Relaxed structures from a DFT study of these cases:
- C on O's site with added H near the interface of amorphous Al2O3 on bixbyite In2O3(001)
- C on O's site near the interface of amorphous Al2O3 on bixbyite In2O3(001)

They can include metastable forms and reference structures, such as a clean host or a free molecule. Learned potentials proposed many of the starting structures, and made any amorphous part.

A periodic cell (Al44CIn48O137, charge +2), relaxed in HSE06:
230
Lattice="10.1571 0 0 0 10.1571 0 0 0 26.5713" pbc="T T T"
O 6.484 4.029 0.148
O 1.967 4.53 0.269
O 3.882 9.492 0.35
In 2.685 7.794 0.942
In 7.885 2.709 1.102
In 0.094 4.975 1.064
In 7.617 7.776 1.139
In 0.218 9.854 1.064
In 5.298 0.588 1.234
In 2.717 2.81 1.226
In 5.354 5.448 1.25
O 9.316 1.261 2.085
O 1.198 6.45 2.132
O 6.32 9.114 2.119
O 4.201 4.061 2.226
O 4.009 6.809 2.318
O 1.719 9.184 2.399
O 3.67 1.36 2.532
O 8.751 4.152 2.464
O 6.794 6.363 2.511
O 9.077 8.687 2.464
O 6.505 1.752 2.612
O 1.383 3.648 2.675
In 7.827 0.147 3.299
In 2.653 5.265 3.289
In 0.484 7.781 3.62
In 5.519 7.785 3.637
In 4.919 2.698 3.733
In 9.981 2.696 3.651
In 2.664 0.179 3.956
In 7.796 5.247 4.025
O 4.01 8.754 4.731
O 8.746 1.295 4.845
O 1.349 1.721 4.808
O 6.438 3.709 4.8
O 9.11 6.83 4.782
O 6.792 9.218 4.835
O 3.657 4.162 4.893
O 1.733 6.38 4.865
O 9.201 4.059 5.237
O 6.324 6.465 5.212
O 1.253 9.134 5.179
O 4.098 1.362 5.255
In 0.159 0.52 6.173
In 2.685 2.724 6.181
In 7.77 2.723 6.172
In 5.217 4.928 6.186
In 0.155 5.618 6.173
In 2.67 7.814 6.168
In 7.758 7.803 6.16
In 5.223 9.99 6.159
O 9.193 9.146 7.146
O 6.33 1.388 7.15
O 1.264 4.083 7.164
O 4.1 6.467 7.158
O 6.79 4.153 7.53
O 8.734 6.391 7.537
O 3.64 9.225 7.515
O 1.706 1.315 7.555
O 9.101 1.76 7.593
O 1.34 6.86 7.624
O 6.418 8.778 7.585
O 4.009 3.694 7.653
In 7.759 0.194 8.308
In 2.679 5.286 8.346
In 5.577 2.748 8.702
In 0.448 2.773 8.675
In 4.893 7.795 8.674
In 9.939 7.806 8.709
In 7.759 5.275 9.05
In 2.667 0.188 9.056
O 6.422 6.841 9.829
O 6.847 1.341 9.88
O 4.03 1.742 9.898
O 9.097 3.716 9.862
O 1.662 4.252 9.926
O 3.66 6.367 9.921
O 1.298 8.788 9.908
O 8.682 9.242 9.882
O 4.114 9.135 10.232
O 1.2 1.468 10.26
O 6.342 4.087 10.287
O 9.191 6.482 10.319
In 5.324 0.486 11.102
In 2.654 2.84 11.141
In 0.019 10.117 11.136
In 2.697 7.771 11.177
In 7.747 2.777 11.267
In 0.112 4.951 11.29
In 5.247 5.632 11.253
In 7.748 7.793 11.265
O 2.166 9.843 12.149
O 4.102 4.05 12.154
O 6.326 9.153 12.174
O 9.137 1.417 12.38
O 1.239 6.554 12.385
O 6.322 1.789 12.592
O 8.729 4.156 12.623
O 6.761 6.397 12.621
O 9.218 8.84 12.573
O 3.494 1.317 12.717
O 1.344 3.693 12.696
O 3.986 6.909 12.673
C 2.728 0.344 13.074
In 7.678 0.132 13.374
In 2.701 5.316 13.419
In 4.896 2.785 13.799
In 10.002 2.763 13.884
In 0.363 7.816 13.928
In 5.478 7.723 13.969
In 7.827 5.301 14.148
O 3.701 4.13 14.785
O 8.865 6.986 14.832
O 6.96 8.985 14.835
In 2.166 9.612 15.001
O 6.607 3.58 15.071
O 8.381 1.204 15.209
O 4.149 8.824 15.22
O 5.471 1.299 15.267
O 0.781 1.356 15.279
O 9.29 4.135 15.297
O 6.095 6.138 15.297
O 2.224 6.185 15.409
Al 6.958 2.007 15.813
Al 7.978 8.085 15.902
Al 4.652 0.049 16.176
Al 9.658 0.588 16.3
Al 3.044 4.735 16.322
Al 6.021 4.738 16.312
O 1.526 3.752 16.418
O 3.05 0.798 16.481
Al 10.116 4.632 16.742
O 9.239 9.082 16.76
Al 1.784 1.998 16.851
Al 1.708 6.883 16.954
O 4.621 3.989 17.119
O 0.038 6.364 17.202
O 7.471 4.824 17.41
O 7.184 7.631 17.386
O 7.225 2.023 17.557
O 5.599 9.858 17.583
O 0.408 1.168 17.714
O 2.832 5.828 17.805
O 1.462 8.377 17.902
Al 9.829 8.154 18.327
O 9.722 3.859 18.358
Al 7.639 6.288 18.403
O 2.414 2.753 18.497
Al 7.959 3.392 18.467
Al 4.14 3.172 18.62
Al 5.858 8.251 18.58
Al 6.444 0.781 18.763
O 4.117 7.938 18.896
O 6.202 6.538 19.334
Al 2.581 8.673 19.294
Al 0.698 0.712 19.417
O 4.935 1.739 19.368
Al 1.079 3.584 19.416
O 8.924 6.954 19.449
Al 3.395 6.175 19.497
O 6.77 9.374 19.636
O 9.697 9.509 19.58
O 6.888 3.874 19.735
O 4.294 4.516 19.72
O 2.393 0.205 19.755
O 7.678 1.429 20.007
O 0.305 2.213 20.278
O 1.875 4.851 20.321
O 2.099 7.301 20.273
Al 5.959 5.304 20.606
Al 8.2 9.829 20.679
Al 3.94 0.988 20.805
Al 6.524 2.563 20.964
O 4.321 6.3 21.197
Al 8.591 6.792 21.269
O 3.115 2.45 21.538
Al 3.724 4.192 21.478
O 5.556 1.23 21.744
Al 9.324 2.284 21.692
O 7.333 5.678 21.705
Al 1.673 6.16 21.665
O 5.48 3.95 21.827
O 7.906 8.373 21.806
O 3.742 9.512 21.774
O 9.19 0.529 22.009
O 10.066 6.121 22.018
O 7.795 2.954 22.126
Al 4.009 7.736 22.213
O 0.185 3.415 22.595
O 2.555 4.668 22.735
O 1.492 0.98 22.945
Al 1.864 2.864 22.869
O 2.416 7.358 22.854
Al 6.951 4.245 23.114
Al 2.939 0.011 23.212
Al 0.02 0.069 23.416
Al 9.965 4.989 23.441
Al 6.954 8.314 23.358
Al 5.738 1.2 23.499
O 5.237 7.763 23.491
O 0.13 8.569 23.954
O 6.919 10.043 23.981
O 4.114 0.936 24.124
O 6.174 2.748 24.173
O 8.434 4.702 24.18
O 6.138 5.424 24.162
O 7.968 7.407 24.444
Al 1.774 7.711 24.548
O 1.721 3.136 24.639
O 0.892 5.879 24.566
O 2.505 9.364 24.658
O 9.509 1.071 24.773
Al 4.848 6.372 24.905
Al 2.362 4.878 25.162
O 4.143 4.611 25.339
Al 7.497 5.838 25.264
Al 7.943 0.372 25.378
O 3.156 6.827 25.447
Al 9.467 7.799 25.408
Al 0.492 2.261 25.583
Al 5.287 3.28 25.596
Al 3.233 0.489 25.758
O 6.043 6.746 26.291
O 0.897 8.09 26.324
O 8.634 9.176 26.314
O 4.229 2.019 26.434
O 1.598 1.176 26.541
O 6.955 1.192 26.513
O 8.806 6.369 26.544
O 9.605 3.24 26.551

A periodic cell (Al44CIn48O137, charge +5, net moment 1 μB), relaxed in HSE06:
230
Lattice="10.1571 0 0 0 10.1571 0 0 0 26.5713" pbc="T T T"
O 6.513 4.018 0.093
O 2.032 4.497 0.302
O 3.919 9.487 0.294
In 2.738 7.78 0.877
In 7.923 2.694 1.037
In 0.114 4.977 0.981
In 0.254 9.828 1
In 7.639 7.75 1.072
In 5.344 0.572 1.166
In 2.758 2.748 1.22
In 5.381 5.405 1.217
O 9.342 1.225 2.016
O 1.218 6.401 2.092
O 6.347 9.088 2.057
O 4.245 4.032 2.274
O 4.035 6.771 2.269
O 1.746 9.127 2.335
O 8.818 4.113 2.408
O 9.101 8.647 2.416
O 3.724 1.295 2.513
O 6.836 6.327 2.457
O 6.546 1.721 2.566
O 1.469 3.562 2.707
In 7.85 0.099 3.221
In 2.674 5.22 3.215
In 0.493 7.72 3.547
In 5.554 7.761 3.545
In 10.002 2.629 3.566
In 4.964 2.61 3.711
In 2.699 0.061 3.88
In 7.875 5.211 3.935
O 1.329 1.564 4.698
O 6.505 3.678 4.715
O 4.035 8.651 4.702
O 8.753 1.225 4.785
O 1.781 6.249 4.83
O 9.164 6.756 4.754
O 6.824 9.177 4.791
O 3.717 4.019 5.027
O 6.376 6.464 5.123
O 1.268 9.007 5.125
O 4.1 1.266 5.244
O 9.244 3.976 5.212
In 2.589 2.55 6.04
In 5.317 4.953 6.007
In 0.126 0.385 6.067
In 7.783 2.643 6.083
In 0.2 5.518 6.132
In 2.679 7.678 6.098
In 7.802 7.747 6.095
In 5.241 9.89 6.104
O 6.328 1.336 7.103
O 1.388 3.956 7.128
O 9.21 9.048 7.139
O 4.115 6.21 7.193
O 1.665 1.163 7.449
O 9.073 1.677 7.533
O 6.657 4.118 7.466
O 8.743 6.279 7.496
O 6.418 8.695 7.536
O 3.63 9.042 7.463
O 1.36 6.764 7.609
In 7.755 0.107 8.249
In 2.67 5.174 8.391
In 0.425 2.672 8.604
In 4.905 7.675 8.622
In 5.663 2.702 8.652
In 9.943 7.689 8.681
In 2.528 10.111 8.917
O 3.684 3.074 8.955
In 7.744 5.196 9.001
O 6.717 1.243 9.831
O 9.021 3.575 9.797
O 6.417 6.761 9.793
O 1.464 4.294 9.876
O 3.667 6.29 9.944
O 8.678 9.198 9.868
O 1.298 8.676 10.011
O 1.284 1.364 10.147
O 4.104 9.127 10.133
O 6.36 4.014 10.284
O 9.182 6.406 10.291
In 2.692 2.958 10.889
In 5.448 0.251 11.114
In 0.022 10.078 11.101
In 5.248 5.533 11.241
In 2.742 7.675 11.223
In 7.769 7.703 11.197
In 7.703 2.678 11.257
In 0.025 4.834 11.261
O 3.482 1.046 11.627
O 4.106 3.93 12.227
O 6.397 8.991 12.21
O 9.139 1.33 12.331
O 1.264 6.355 12.389
O 6.294 1.665 12.594
O 1.341 3.532 12.623
O 8.716 4.046 12.599
O 6.786 6.307 12.55
O 9.289 8.767 12.586
C 2.968 0.6 12.719
O 3.971 6.77 12.719
O 2.228 9.705 12.737
In 7.714 0.082 13.403
In 2.675 5.091 13.423
O 3.214 1.195 13.797
In 10.004 2.675 13.846
In 0.166 7.442 13.76
In 4.842 2.735 13.898
In 5.555 7.677 13.895
In 7.751 5.187 14.059
O 7.081 8.915 14.826
O 8.833 6.751 14.941
O 6.538 3.649 15.004
O 3.463 4.036 14.99
O 4.324 8.928 15.027
O 8.528 1.241 15.137
In 2.38 9.595 15.078
O 6.116 6.185 15.242
O 5.647 1.308 15.268
O 9.175 3.906 15.309
O 1.521 7.777 15.257
O 0.966 1.16 15.351
Al 7.116 2.126 15.714
O 1.304 5.171 16.037
Al 8.042 8.025 15.954
Al 4.898 0.003 16.144
Al 9.696 0.573 16.33
Al 6.116 4.861 16.312
O 3.26 0.603 16.627
Al 9.755 4.903 16.646
Al 2.953 4.519 16.675
O 9.251 9.11 16.754
Al 1.928 1.656 16.912
Al 1.486 6.854 16.853
O 4.795 4.1 17.154
O 7.25 2.072 17.446
O 7.618 4.879 17.353
O 9.85 6.581 17.363
O 7.213 7.64 17.418
O 2.915 6.041 17.648
O 5.788 9.837 17.572
O 2.206 3.191 17.741
O 0.467 1.109 17.758
O 1.445 8.354 17.944
O 9.694 3.907 18.236
Al 7.805 6.336 18.42
Al 9.851 8.179 18.387
Al 8.032 3.263 18.524
Al 5.954 8.273 18.627
Al 6.578 0.811 18.704
Al 5.045 3.442 18.729
O 4.208 8.02 18.898
Al 1.057 3.702 19.171
Al 2.642 8.717 19.225
O 5.055 1.761 19.326
O 6.314 6.558 19.339
Al 3.349 6.221 19.421
Al 0.734 0.721 19.481
O 6.636 3.88 19.503
O 8.944 7.055 19.595
O 9.749 9.534 19.632
O 2.469 0.29 19.657
O 4.15 4.542 19.688
O 6.893 9.485 19.678
O 7.827 1.741 19.783
O 1.749 5.011 20.056
O 0.431 2.317 20.178
O 2.195 7.394 20.296
Al 4.022 0.989 20.746
Al 5.95 5.49 20.694
Al 8.311 9.699 20.745
Al 6.557 2.592 20.925
O 4.396 6.365 21.15
Al 3.781 4.126 21.423
Al 8.651 6.784 21.35
O 3.188 2.415 21.507
Al 9.385 2.341 21.584
Al 1.688 6.163 21.587
O 5.666 1.228 21.686
O 5.523 3.975 21.745
O 7.389 5.651 21.697
O 3.781 9.549 21.728
O 9.213 0.585 21.937
O 7.941 8.35 21.872
O 7.858 3.041 21.992
O 10.116 6.108 22.051
Al 4.007 7.767 22.17
O 2.526 4.662 22.512
O 0.208 3.397 22.576
Al 1.89 2.869 22.806
O 2.445 7.331 22.832
O 1.511 0.993 22.879
Al 7.022 4.249 23.092
Al 2.971 0.047 23.158
Al 0.047 0.088 23.374
Al 6.949 8.311 23.391
Al 5.784 1.194 23.456
Al 10.035 4.96 23.451
O 5.237 7.765 23.472
O 0.15 8.581 23.903
O 6.951 10.044 23.958
O 4.153 0.961 24.073
O 6.23 2.755 24.099
O 6.177 5.423 24.117
O 8.483 4.69 24.163
O 7.989 7.394 24.436
Al 1.813 7.716 24.506
O 1.768 3.172 24.583
O 0.948 5.858 24.578
O 2.541 9.375 24.595
O 9.547 1.077 24.731
Al 4.88 6.372 24.861
Al 2.399 4.887 25.21
Al 7.527 5.815 25.243
Al 7.989 0.372 25.343
O 4.172 4.605 25.263
O 3.189 6.822 25.442
Al 9.5 7.799 25.361
Al 0.546 2.266 25.529
Al 5.321 3.273 25.528
Al 3.272 0.487 25.707
O 6.072 6.721 26.262
O 0.933 8.088 26.273
O 8.668 9.171 26.276
O 4.27 2.021 26.397
O 1.645 1.176 26.493
O 6.986 1.195 26.457
O 9.652 3.236 26.5
O 8.848 6.352 26.507

A periodic cell (Al44CIn48O137, charge +3, net moment 1 μB), relaxed in HSE06:
230
Lattice="10.1571 0 0 0 10.1571 0 0 0 26.5713" pbc="T T T"
O 6.527 4.041 0.083
O 2.006 4.482 0.291
O 3.912 9.475 0.314
In 2.72 7.773 0.939
In 7.91 2.69 1.086
In 0.122 4.938 1.082
In 7.653 7.742 1.142
In 0.25 9.831 1.057
In 5.332 0.554 1.211
In 2.75 2.756 1.234
In 5.389 5.42 1.252
O 9.339 1.228 2.054
O 1.235 6.417 2.118
O 6.343 9.075 2.104
O 4.243 4.015 2.209
O 4.037 6.77 2.311
O 1.75 9.146 2.378
O 3.702 1.305 2.514
O 8.772 4.109 2.453
O 6.829 6.322 2.505
O 9.112 8.651 2.455
O 6.536 1.714 2.586
O 1.406 3.605 2.669
In 7.846 0.098 3.283
In 2.686 5.215 3.28
In 10.006 2.637 3.639
In 0.504 7.724 3.613
In 5.551 7.732 3.634
In 4.945 2.636 3.72
In 2.701 0.11 3.946
In 7.815 5.185 4.023
O 4.032 8.676 4.737
O 8.772 1.222 4.82
O 1.371 1.641 4.775
O 6.462 3.64 4.787
O 9.135 6.761 4.77
O 6.821 9.148 4.826
O 3.676 4.086 4.874
O 1.749 6.302 4.859
O 4.128 1.281 5.235
O 9.219 3.983 5.223
O 6.341 6.392 5.206
O 1.286 9.051 5.163
In 0.18 0.428 6.141
In 7.786 2.638 6.149
In 2.7 2.636 6.153
In 5.233 4.846 6.172
In 0.173 5.536 6.163
In 2.69 7.72 6.162
In 7.782 7.721 6.153
In 5.243 9.903 6.153
O 6.353 1.292 7.132
O 9.231 9.048 7.146
O 1.273 3.991 7.153
O 4.107 6.364 7.159
O 1.734 1.208 7.51
O 6.792 4.051 7.516
O 8.755 6.298 7.528
O 3.663 9.115 7.536
O 9.111 1.659 7.552
O 4.018 3.587 7.628
O 1.371 6.769 7.642
O 6.435 8.685 7.584
In 7.794 0.093 8.282
In 2.689 5.155 8.341
In 0.456 2.649 8.632
In 5.571 2.63 8.664
In 4.904 7.683 8.664
In 9.969 7.699 8.715
In 2.653 0.064 9.034
In 7.763 5.165 9.018
O 9.082 3.589 9.826
O 6.415 6.711 9.804
O 6.866 1.216 9.853
O 4.048 1.599 9.886
O 1.699 4.064 9.935
O 3.682 6.207 9.924
O 8.702 9.13 9.884
O 1.326 8.658 10.026
O 1.144 1.287 10.166
O 6.312 3.955 10.271
O 9.207 6.361 10.314
O 4.081 9.011 10.299
In 5.364 0.355 11.05
In 2.612 2.601 11.158
In 7.713 2.65 11.232
In 0.109 4.775 11.224
In 5.228 5.465 11.244
In 2.725 7.576 11.186
In 7.744 7.686 11.188
In 0.026 9.997 11.169
O 6.341 9.026 12.164
O 4.083 3.861 12.274
O 9.093 1.297 12.362
O 1.267 6.314 12.379
O 6.246 1.67 12.586
O 8.699 4.027 12.59
O 6.76 6.295 12.55
O 9.221 8.708 12.62
C 2.659 0.876 12.655
O 1.279 3.535 12.712
O 3.958 6.716 12.733
O 1.878 10.01 12.745
In 7.646 0.067 13.37
In 2.677 5.051 13.429
O 3.385 1.06 13.677
In 0.154 7.391 13.758
In 9.931 2.649 13.856
In 4.849 2.708 13.916
In 5.547 7.668 13.852
In 7.739 5.173 14.038
O 7.081 8.883 14.814
In 2.424 9.595 14.946
O 6.524 3.633 15.028
O 3.422 3.978 15.026
O 8.845 6.69 15.003
O 4.335 8.844 15.087
O 8.52 1.212 15.166
O 6.117 6.18 15.24
O 0.975 1.175 15.329
O 5.666 1.269 15.287
O 9.133 3.875 15.346
O 1.48 7.824 15.283
Al 7.121 2.113 15.733
Al 8.032 8.004 15.953
O 1.275 5.191 16.059
Al 4.895 10.126 16.151
Al 9.724 0.539 16.303
Al 6.109 4.861 16.311
O 3.256 0.595 16.577
Al 9.719 4.927 16.631
Al 2.927 4.519 16.682
O 9.235 9.099 16.776
Al 1.932 1.653 16.864
Al 1.469 6.873 16.858
O 4.785 4.123 17.174
O 7.598 4.886 17.379
O 9.823 6.584 17.408
O 7.198 7.646 17.429
O 7.206 2.092 17.473
O 5.765 9.839 17.605
O 0.488 1.086 17.739
O 2.192 3.179 17.74
O 2.896 6.043 17.66
O 1.431 8.347 17.985
O 9.675 3.916 18.243
Al 7.813 6.351 18.429
Al 9.836 8.192 18.399
Al 8.011 3.287 18.525
Al 5.948 8.273 18.642
Al 6.574 0.818 18.719
Al 5.037 3.445 18.737
O 4.205 8.009 18.923
Al 1.042 3.701 19.157
Al 2.641 8.708 19.246
O 5.053 1.768 19.357
Al 3.318 6.199 19.432
O 6.324 6.566 19.366
Al 0.745 0.72 19.46
O 6.62 3.891 19.527
O 8.93 7.081 19.627
O 9.747 9.548 19.647
O 2.477 0.283 19.674
O 4.125 4.526 19.704
O 6.895 9.492 19.697
O 7.826 1.76 19.8
O 1.723 5.018 20.049
O 0.429 2.307 20.168
O 2.198 7.39 20.327
Al 5.95 5.486 20.709
Al 4.016 0.982 20.767
Al 8.313 9.685 20.765
Al 6.542 2.592 20.94
O 4.391 6.348 21.171
Al 3.777 4.12 21.443
Al 8.639 6.782 21.373
O 3.18 2.408 21.528
Al 9.362 2.332 21.563
Al 1.676 6.159 21.605
O 5.66 1.222 21.708
O 7.384 5.644 21.719
O 3.774 9.54 21.747
O 5.514 3.971 21.764
O 7.931 8.346 21.902
O 9.197 0.582 21.956
O 7.843 3.035 22.01
O 10.105 6.104 22.066
Al 3.998 7.755 22.188
O 2.504 4.658 22.506
O 0.189 3.394 22.553
Al 1.865 2.86 22.808
O 1.499 0.983 22.892
O 2.435 7.327 22.854
Al 7.019 4.242 23.119
Al 2.96 0.038 23.178
Al 0.03 0.09 23.4
Al 6.946 8.299 23.43
Al 5.78 1.186 23.481
Al 10.028 4.947 23.466
O 5.231 7.758 23.488
O 0.134 8.585 23.932
O 6.946 10.036 23.989
O 4.147 0.951 24.084
O 6.223 2.75 24.116
O 6.178 5.421 24.138
O 8.48 4.678 24.186
O 7.984 7.376 24.468
Al 1.804 7.711 24.538
O 1.726 3.179 24.576
O 0.941 5.862 24.576
O 2.537 9.369 24.614
O 9.532 1.082 24.753
Al 4.871 6.355 24.887
O 4.155 4.585 25.238
Al 2.384 4.893 25.219
Al 7.518 5.792 25.295
Al 7.983 0.369 25.382
Al 9.49 7.792 25.403
O 3.18 6.808 25.462
Al 0.53 2.273 25.56
Al 5.315 3.271 25.552
Al 3.269 0.482 25.733
O 6.056 6.716 26.283
O 0.931 8.086 26.295
O 8.663 9.168 26.31
O 4.268 2.011 26.403
O 1.64 1.178 26.5
O 6.971 1.199 26.482
O 9.635 3.233 26.534
O 8.841 6.347 26.55

A periodic cell (Al44CHIn48O137, charge +2, net moment 1 μB), relaxed in r2SCAN:
231
Lattice="10.1571 0 0 0 10.1571 0 0 0 26.5713" pbc="T T T"
O 6.516 4.05 0.106
O 1.975 4.554 0.262
O 3.88 9.478 0.342
In 2.678 7.779 0.925
In 0.087 4.982 1.047
In 0.211 9.84 1.04
In 7.881 2.708 1.094
In 7.594 7.765 1.116
In 5.288 0.587 1.231
In 2.702 2.809 1.205
In 5.331 5.437 1.219
O 9.314 1.254 2.077
O 1.186 6.454 2.134
O 6.306 9.111 2.111
O 4.197 4.049 2.213
O 3.994 6.8 2.309
O 9.063 8.674 2.45
O 1.71 9.18 2.396
O 3.655 1.357 2.524
O 8.739 4.153 2.462
O 6.775 6.351 2.5
O 6.501 1.761 2.61
O 1.373 3.647 2.666
In 7.823 0.141 3.28
In 2.641 5.27 3.274
In 9.96 2.699 3.64
In 0.469 7.788 3.618
In 5.496 7.773 3.615
In 4.907 2.697 3.726
In 2.642 0.181 3.949
In 7.776 5.245 4.018
O 3.986 8.743 4.712
O 8.717 1.293 4.849
O 1.321 1.728 4.804
O 6.419 3.71 4.806
O 9.091 6.836 4.78
O 6.782 9.217 4.816
O 3.64 4.184 4.883
O 1.716 6.377 4.877
O 9.189 4.059 5.241
O 6.293 6.467 5.213
O 1.231 9.139 5.198
O 4.069 1.371 5.253
In 7.733 7.805 6.146
In 5.223 9.987 6.113
In 0.127 0.53 6.179
In 7.753 2.729 6.178
In 2.649 2.764 6.152
In 5.197 4.93 6.199
In 0.136 5.625 6.177
In 2.654 7.804 6.17
O 6.29 1.392 7.145
O 1.238 4.11 7.183
O 4.07 6.462 7.197
O 9.157 9.154 7.151
O 1.68 1.378 7.541
O 6.768 4.153 7.54
O 8.699 6.383 7.528
O 3.665 9.23 7.46
O 9.073 1.766 7.618
O 6.404 8.765 7.579
O 3.985 3.682 7.652
O 1.322 6.888 7.68
In 7.695 0.207 8.317
In 2.658 5.268 8.398
In 5.548 2.736 8.716
In 0.421 2.803 8.707
In 4.888 7.794 8.695
In 9.866 7.802 8.693
In 2.819 0.32 8.896
In 7.734 5.284 9.055
O 1.316 9.076 9.638
O 6.769 1.308 9.923
O 3.966 1.784 9.929
O 9.041 3.74 9.873
O 6.407 6.828 9.854
O 8.627 9.232 9.876
O 1.662 4.234 9.982
O 3.693 6.315 9.974
O 4.112 9.145 10.203
O 1.041 1.545 10.339
O 6.301 4.079 10.27
O 9.204 6.529 10.346
C 1.592 9.159 10.982
In 9.836 0.163 11.194
H 2.121 10.079 11.242
In 5.162 0.513 11.258
In 2.586 2.742 11.307
In 7.667 2.808 11.286
In 0.081 4.926 11.305
In 5.26 5.548 11.326
In 7.662 7.814 11.288
In 2.848 7.565 11.383
O 4.07 4.013 12.211
O 6.205 9.135 12.265
O 8.96 1.499 12.47
O 1.191 6.424 12.508
O 6.279 1.828 12.589
O 8.677 4.193 12.641
O 6.761 6.392 12.644
O 9.022 8.888 12.614
O 1.273 3.673 12.738
O 3.461 1.237 12.786
O 4.034 6.738 12.811
In 7.495 0.18 13.513
In 2.648 5.194 13.523
In 0.174 7.712 13.771
In 4.849 2.704 13.853
In 9.919 2.809 13.943
In 5.468 7.721 14.017
In 7.77 5.293 14.193
In 2.549 0.261 14.406
O 3.66 4.033 14.874
O 8.817 6.962 14.905
O 6.92 8.942 14.944
O 0.88 9.261 14.897
O 4.09 9.074 14.965
O 1.028 1.614 15.14
O 6.651 3.562 15.104
O 5.78 1.197 15.169
O 8.615 1.163 15.207
O 5.999 6.094 15.315
O 9.268 4.184 15.366
O 2.296 6.276 15.405
Al 7.19 2.013 15.816
Al 10.068 0.278 16.018
Al 7.988 8.095 15.995
Al 4.766 0.102 16.11
O 3.316 1.151 16.283
Al 6.054 4.71 16.357
Al 3.091 4.812 16.379
O 1.541 3.893 16.5
Al 1.884 2.12 16.786
Al 10.118 4.698 16.799
Al 1.76 6.984 16.936
O 9.217 9.048 16.852
O 4.647 4.027 17.163
O 0.095 6.427 17.232
O 7.503 4.826 17.443
O 7.113 7.579 17.401
O 0.617 1.052 17.529
O 7.239 2.043 17.562
O 5.58 9.848 17.579
O 2.887 5.925 17.814
O 1.506 8.43 17.937
Al 9.873 8.144 18.343
O 9.741 3.875 18.393
Al 7.625 6.281 18.449
O 2.448 2.765 18.501
Al 7.989 3.377 18.508
Al 4.174 3.171 18.633
Al 5.868 8.254 18.607
Al 6.481 0.784 18.734
O 4.148 7.959 18.965
Al 0.763 0.706 19.284
Al 2.603 8.685 19.333
O 4.983 1.748 19.379
Al 1.107 3.581 19.424
O 6.209 6.55 19.402
Al 3.434 6.196 19.515
O 8.931 6.954 19.464
O 6.819 9.389 19.613
O 9.753 9.523 19.579
O 2.454 0.232 19.742
O 4.304 4.52 19.737
O 6.895 3.886 19.752
O 7.721 1.456 19.991
O 0.327 2.169 20.212
O 2.106 7.3 20.289
O 1.893 4.838 20.355
Al 5.965 5.293 20.64
Al 8.249 9.825 20.661
Al 3.949 0.98 20.792
Al 6.524 2.548 20.958
O 4.324 6.283 21.233
Al 8.595 6.783 21.279
O 3.125 2.444 21.542
Al 3.723 4.194 21.495
Al 9.327 2.265 21.628
O 5.571 1.203 21.739
O 7.342 5.666 21.741
Al 1.67 6.163 21.668
O 5.482 3.929 21.843
O 7.916 8.369 21.8
O 3.745 9.497 21.775
O 9.184 0.525 22.009
O 10.069 6.112 22.025
O 7.806 2.938 22.117
Al 4.012 7.731 22.224
O 0.195 3.399 22.544
O 2.567 4.659 22.781
O 1.491 0.971 22.947
Al 1.865 2.845 22.866
O 2.414 7.353 22.86
Al 6.961 4.217 23.114
Al 2.936 0 23.205
Al 0.013 0.062 23.405
Al 9.962 4.959 23.431
Al 6.967 8.29 23.351
Al 5.745 1.173 23.492
O 5.242 7.748 23.503
O 0.121 8.559 23.945
O 6.92 10.016 23.982
O 4.115 0.926 24.118
O 6.19 2.718 24.172
O 8.443 4.652 24.192
O 6.135 5.39 24.167
O 7.969 7.356 24.432
Al 1.765 7.705 24.541
O 1.702 3.129 24.638
O 0.869 5.875 24.569
O 2.501 9.354 24.657
O 9.503 1.056 24.775
Al 4.853 6.372 24.89
Al 2.362 4.874 25.136
Al 7.495 5.781 25.277
Al 7.937 0.358 25.374
O 4.146 4.601 25.359
O 3.153 6.818 25.43
Al 9.46 7.764 25.389
Al 0.48 2.245 25.576
Al 5.297 3.272 25.58
Al 3.236 0.478 25.748
O 6.039 6.753 26.284
O 0.887 8.073 26.317
O 8.623 9.149 26.296
O 4.235 2.015 26.426
O 1.6 1.165 26.533
O 6.954 1.181 26.514
O 8.802 6.342 26.545
O 9.61 3.23 26.554
